Simulation summary

DFT-r2SCAN gives the (001) surface of CoNi2 in Immm (7.3 Å film) a net moment of 1.1 μB/atom.
DFT-r2SCAN predicts that Ag5Al in Cmmm has a lattice constant a of 4.059 Å, a lattice constant b of 12.13 Å, a lattice constant c of 4.113 Å, a density of 9.287 g/cm³, a mean distance to the nearest neighbour of 2.839 Å and a shortest distance between two atoms of 2.831 Å.
DFT-r2SCAN predicts that the NiPt3(100) surface in I4/mmm (7.7 Å film) (remark: doubtful: it includes the strain energy of another functional's geometry) has a surface energy of 2.1 J/m2.
DFT (LDA) gives the neutral selenium vacancy (site 1 of 3) in NbS3Se3W2 in P3m1 (36-atom cell, from the pure elements) (remark: doubtful: it includes the strain energy of another functional's geometry) a defect formation energy of 2.3 eV.
DFT-PBEsol gives a titanium dopant on a gallium site (site 1 of 2) in Ga2MnS3Te in P1 (1 in 10) a net spin moment of the cell of 24 μB and a largest spin moment on one atom of 4.054 μB.
DFT-r2SCAN gives C2CsN5 in C2/c a calculated widest gap near the Fermi level of 4.689 eV and a calculated gap between filled and empty levels of 4.689 eV.
DFT-HSE06 predicts that the (100) surface of FePd3Cu in Cmcm (3.9 Å film) has a calculated band gap of 0.0 eV.
DFT-r2SCAN predicts that the (11-20) surface of RbZnP in P-6m2 (12.2 Å film) has a surface energy of 0.5 J/m2.